## gas-phase DEA channel CrO2(NH2)2 + e⁻ → CrO2(NH2) + NH2⁻
PBE0-D3(BJ)//ωB97X-D3(BJ) results
remark: not checked against measurements; the double hybrid and the other functionals disagree; a structure keeps a stray imaginary mode
thermochemical onset at 0 K: 2.03 eV

## tungsten (Im-3m, No. 229), freestanding 0.46-nm-thick (111)-oriented thin film, 5-layer slab at 300 K, current in the [10-1] direction
PBEsol on rescaled r²SCAN geometries results
remark: not checked against measurements; very sensitive to the Fermi level
ballistic conductance per unit width: 1.75 G₀/nm
ballistic electrical conductance divided by cross-section area: 0.297 ×10¹⁵ S/m²
bulk-normalized ballistic conductance per area: 0.327
conductivity ratio σ/σ_bulk assuming equal, constant relaxation times: 0.114

## polar orthorhombic (space group No. 29) ZrO2 co-substituted with Al (6.25% of cation sites) and Ge (3.12% of cation sites) plus compensating O-site vacancies (1.56% of O sites), stress-free, single Zr29Al2GeO63 special quasirandom structure, collective polarization reversal through the Pbcm intermediate with oxygen crossing the cation planes
r²SCAN+rVV10 results
remark: the polar phase is strongly distorted
mean displacement of the anion sublattice relative to the cation sublattice: 0.865 Å
Z* of an anion averaged over its travel: -2.01 e

## nitrogen incorporated in place of oxygen in an amorphous InGaZnO4 network quenched at 3 kelvin per picosecond
r2SCAN results
remark: a learned potential made the glass; not checked against measurements, and a related check on crystals missed; a single hole may be bound too weakly
standard deviation over sites of the effective correlation energy U: 0.42 eV

## Ga3Ni5 (Cmmm, No. 65), top surface (011), transport within that plane at right angles to [100], monocrystalline, completely diffuse boundary scattering, cell chosen with a < b
r²SCAN + a Boltzmann size-effect model results
remark: not checked against measurements; its bulk resistivity comes from a calculation that missed its lab check
line resistivity at 295 K (5 nm CD, aspect ratio 1): 51.4 μΩ·cm
line resistivity at 295 K (10 nm CD, aspect ratio 1): 33.6 μΩ·cm
line resistivity at 295 K (20 nm CD, aspect ratio 1): 24.4 μΩ·cm

## CH on O/Mo(110) at an O precoverage of 6.2 atoms/nm², supercell area of 1.12 nm²
RPBE//rev-vdW-DF2 results
remark: the same calculation in rev-vdW-DF2 missed its lab check on clean surfaces
formation energy ΔE_f with respect to gaseous CH4 and H2: 0.96 eV
ΔΔE_ads vs. clean surface (positive = weaker binding): 0.43 eV

## the reaction Ru(cymene)(chd)(g) + 5 HCHO(g) → Ru(s) + 8 C2H2(g) + 5 CO(g) + 8 H2(g), chd: 1,3-cyclohexadiene, cymene: p-cymene
r²SCAN+rVV10//rev-vdW-DF2 results
remark: this method missed its lab check, putting depositions too far uphill
electronic energy change of the reaction, ΔE: 23.71 eV
Gibbs reaction energy at 200 °C, all gases at 1 bar each: 10.84 eV
Gibbs reaction energy at 300 °C, all gases at 1 bar each: 8.63 eV
Gibbs reaction energy at 400 °C, all gases at 1 bar each: 6.40 eV

## monoclinic HfO2 (P21/c), interstitial H next to interstitial H, net spin 1 μB at charge -1 and 0 μB at charge -2, in a metastable form at charge -2
HSE06 + one-dimensional multiphonon theory results
remark: one charge is never the lowest (negative U); the pair isn't bound at some charges; one vibration describes it poorly; the host also self-traps holes; other routes probably dominate; depends on where the coupling is taken; such values missed their lab check badly, and real capture can be far faster
hole capture cross section by direct multiphonon emission at 300 K for the defect in charge state -2: 7.4e-23 cm²
hole capture cross section by direct multiphonon emission at 150 K for the defect in charge state -2: 5.1e-23 cm²
hole capture cross section by direct multiphonon emission at 450 K for the defect in charge state -2: 2e-22 cm²
direct multiphonon rate coefficient for hole capture at T = 300 K into the defect with initial charge q = -2: 4.9e-16 cm³/s
local Arrhenius activation energy of the cross-section for capturing a hole at charge -2, near 300 K: 0.04 eV

## hcp Ru(0001) / 7 atomic planes of Ta-terminated rock-salt TaN(111) / fcc Cu(111) junction, bottom/middle/top, surface cell ratio 12:9:13, ε_max = 1.4%, in-plane rotation of close-packed rows between adjacent crystals 30° (lower interface), 14° (upper interface)
r2SCAN results
remark: this method missed its lab check; an idealized interface; a lower structure may exist
W_ad of the Ru(bottom)/TaN interface: 5.79 J m-2
adhesion energy between the TaN and the upper Cu: 4.02 J m-2

## amorphous indium-gallium oxide (1:1 In:Ga), Ga atom (bonded to 4 O; 3.43 Å from the defect) at interstitial H (charge +1; as a hydroxyl; nearest metals Ga at 2.5 Å, Ga at 2.6 Å, In at 2.7 Å, In at 3.0 Å and In at 3.0 Å)
r2SCAN results
remark: not checked against measurements; a learned potential made the glass; without the cell's charged background, about 0.2 eV higher per unit of positive charge; with the core hole its sign may differ
initial-state gallium 1s core-electron binding energy minus its mean value in the film without defects: -0.20 eV
defect-induced initial-state shift in the Ga 1s binding energy of the same atom: 0.08 eV

## (NH2 + H)/Si(100)-(2×1) with one pair on every dimer and all pairs oriented alike along the row, band of the Hf-Cl stretch of Cl bonded to Hf (mixed with the motion of the slab's own bonds; the lower in wavenumber of 2 such; one mode per cell) at the reacting site after the step N-H* + HfCl4 → N-HfCl3* + HCl, 1.2 nm² surface cell
r²SCAN+rVV10 results
remark: not checked against measurements; this method's intensities are noisy on Si and Ge, and weak ones by twofold or more; the product may have lower forms; less sure, as it couples to atoms that were held
IR intensity per cell with the field normal to the surface: 0.2 km/mol

## B at the Σ7 (321)[-111] symmetric tilt grain boundary in fcc Ir, 1.21 solute atoms per nm²
PBEsol results
remark: the same calculation in r2SCAN missed its lab check
minimum segregation energy over all sites, relative to the most stable bulk Ir site (negative if bound): -1.86 eV

## NH2/NH-terminated β-Si3N4(0001) (6.0 NH2/nm², 6.0 NH/nm²), etch step (*N)2(*NH)SiF + HF(g) → (*N)2SiF2···*NH2 (HF adding across the Si-N back bond (to *NH); biaxially strained by +4%), cell area 1.62 nm²
r²SCAN+rVV10 results
highest occupied level of the slab relative to the vacuum level before reaction: -4.52 eV
vacuum-referenced lowest unoccupied eigenvalue of the slab prior to the step: -0.54 eV
change in surface-normal dipole per cell at the TS vs. the pre-reaction surface (outward positive): -0.29 e Å

## non-crystalline In–Ga–Zn oxide with [In]:[Ga]:[Zn] = 2:1:2, Ga atom (bonded to 5 O; 3.44 Å from the defect) at interstitial H (charge -1; as H on metal; nearest metals Zn at 1.6 Å, Zn at 1.7 Å, Ga at 2.8 Å, Zn at 3.3 Å and Ga at 3.3 Å)
HSE06 on r²SCAN geometries results
remark: such values missed their lab check; a learned potential made the glass; usually not the lowest form at this charge
⁷¹Ga quadrupolar coupling constant C_Q: -16.2 MHz

## clean ZrN(100) surface, etch step *NH + HBr(g) → Br (on 1 Zr) + *NH-H (HBr splitting its H-Br bond; once the site has reacted with 1 HBr), 1.36 nm² supercell
transition-state theory on rev-vdW-DF2//r²SCAN+rVV10 results
remark: not checked against measurements; a barrierless path may exist
log10 of the reaction rate per free site (s⁻¹) from the gas at 1 Torr and 600 °C: 4.4
log10 of the surface reaction rate constant in s⁻¹ at 25 °C, from the adsorbed state: 5.0
log10 of the surface reaction rate constant in s⁻¹ at 250 °C, from the adsorbed state: 8.5
log10 of the surface reaction rate constant in s⁻¹ at 600 °C, from the adsorbed state: 10.3

## wurtzite GaN with Be on 4.17% of the cation sites and Sn on 4.17% of the cation sites, stress-free, one quasi-random Ga44Be2Sn2N48 cell
r2SCAN results
remark: the same calculation in r2SCAN+rVV10 missed its lab check
ordinary component of the high-frequency dielectric tensor, E ⊥ c: 5.45
ε∞ (E ∥ c): 5.62

## α-cristobalite SiO2(101) with 4.9 single silanols per nm², loss peak (mostly the O-H stretch of weakly hydrogen-bonded OH bonded to Si; the higher in wavenumber of 2 such) in the infrared difference spectrum (after less before, reacting groups only, field normal to the surface, 20 cm-1 line width) of the step O-HfCl3* + N2H4 → O-HfCl2(NHNH2)* + HCl (earlier: HfCl4 binds at O-H and loses Cl as HCl), 1.6 nm² cell
r²SCAN+rVV10 results
remark: such values missed their lab check in r2SCAN+rVV10; the product may have lower forms
harm. freq.: 3777 1/cm

## gas-phase reaction ZrMe4 + NH3 → ZrMe3(NH2) + CH4
CCSD(T)//PBE0-D3(BJ) results
remark: not checked against measurements; the barrier from the reactants' complex may be much higher
enthalpy of activation at 298 K (one step, relative to separated reactants): 29.7 kJ mol⁻¹

## 4H-silicon carbide, silicon monovacancy, Si(h) site, total magnetization 2 μ_B (q = 0) and 3 μ_B (q = -1), metastable structure at q = 0
r2SCAN results
remark: may be a broken-symmetry spin state
ΔQ (0/-1): 0.60 amu^½ Å
largest shift in atomic position between the relaxed 0 and -1 charge states: 0.05 Å

## gas-phase FeI2⁺ production via e⁻ + FeI2(CO) → FeI2⁺ + CO + 2e⁻
B2GP-PLYP-D3(BJ)//ωB97X-D3(BJ) results
remark: not checked against measurements; a ground state's spin is unsure
thermochemical onset at 0 K: 9.72 eV

## gaseous NiCl2(OMe2), name: dichloro(dimethyl ether)nickel
ωB97M-V//ωB97X-D3(BJ) results
remark: not checked against measurements
IP_vert: 10.29 eV
vertical electron affinity (VEA): 1.93 eV
adiabatic EA with the anion optimized to a complex of weakly interacting fragments: 2.29 eV
anion vertical detachment energy (anion consists of loosely bound fragments): 3.24 eV

## unsupported 8-cation-layer Hf0.5Zr0.5O2 (101) slab cleaved from the centrosymmetric orthorhombic Pbcn phase, indexing cell: 4.9 × 5.7 × 5.2 Å, cation order: alternating Hf/Zr planes, adsorbates: none
one-shot HSE06 on r²SCAN+rVV10 orbitals and geometries results
remark: not checked against measurements; it may have no barrier to the lower form; only metastable; the k-mesh can miss a band edge
ionisation energy on the higher-vacuum-level side: 7.56 eV
IP (surface with the lower vacuum level): 6.64 eV
depth of the conduction band minimum below the higher of the two surface vacuum levels: 2.78 eV
depth of the conduction band minimum below the lower of the two surface vacuum levels: 1.86 eV
theoretical VBM–CBM gap (counting any surface states): 4.8 eV

## amorphous In-Ga-Zn oxide (In:Ga:Zn = 4:1:1), O atom (neighbours In at 2.04 Å (which has 5 O), In at 2.08 Å (5 O), In at 2.11 Å (5 O)), defect-free, quenched sample 2
LAK ΔSCF on r²SCAN geometries results
remark: not checked against measurements; a learned potential made the glass
ΔE_B(O 1s) with respect to the pristine-film O average: -0.19 eV

## non-crystalline In–Ga–Zn oxide with [In]:[Ga]:[Zn] = 5:1:6, In atom (bonded to 6 O at 2.14 to 2.34 Å), quenched structure 3, no defects
r²SCAN with semicore states results
remark: such values missed their lab check, which had only other elements; a learned potential made the glass
C_Q(¹¹⁵In): -52 MHz